Simulation summary

According to revTPSS, PbBi2Te2Se2 (space group P2/m) (+3% uniaxial strain along [100]) has a direction-averaged hole mass mh (harmonic mean) of 0.238 m_e.

According to PBEsol, trigonal SrNiSO6 (space group P312) has a C13 of 67.83 GPa, a C33 of 171.9 GPa, a C44 of 50.31 GPa, a Poisson's ratio from the Hill-averaged bulk and shear moduli of 0.288, an isotropic aggregate VP of 6.903 km/s and an isotropic aggregate VS of 3.766 km/s.

At the r2SCAN+SOC level, Fe5Sn (space group P4/mmm) shows a magnetic moment per atom of 2.22 μB/atom.

According to PBEsol, monoclinic Ag2Au6GeSb (space group C2) has a volume of 17.7 Å^3/atom.

At the r2SCAN level, orthorhombic KAlZr2O6 (space group Pmmm) shows a volume of 14.4 Å^3/atom.

At the r2SCAN level, rhombohedral IrNiSi4 (space group R-3m) (uniaxial strain ε = +0.8% along [0001]) shows a volume of 14.2 Å^3/atom.

At the HSE06 level, trigonal Ta3Cr2Mo4 (space group P-3m1) (uniaxial strain ε = +1.5% along [1-100]) shows a volume of 15.4 Å^3/atom.

According to GW (G0W0@r2SCAN), tetragonal Be2ZnSe2Te (space group I-4m2) has a computed smallest direct gap of 3.510 eV.

At the PBEsol level, orthorhombic Lu4CO3 (space group Cmmm) (-4.5% equibiaxial strain in (001)) shows a volume of 12.3 Å^3/atom.

According to rVV10, trigonal Hf4VS8Te2 (space group P3m1) has a mass per unit volume of 6.003 g/cc, a mean NN distance of 2.579 Å, an a-axis lattice constant of 3.671 Å, a lattice parameter c of 30.25 Å and an average distance from the V site to its 3 nearest neighbors of 2.382 Å.

According to PET-OMat-S (machine-learned potential), trigonal B6PAs3Sb2 (space group P3m1) has a Hill-averaged shear modulus GH of 102.7 GPa, a modulus of elasticity (Hill average) of 239.2 GPa, a C11 of 260.3 GPa, a C12 of 51.88 GPa, a C13 of 39.20 GPa and a C33 of 289.2 GPa.

According to PET-OMat-S (machine-learned potential), tetragonal TiMnPt2 (space group P4/mmm) has a lowest zone-center optical phonon frequency (negative if imaginary) of 93.24 cm^-1.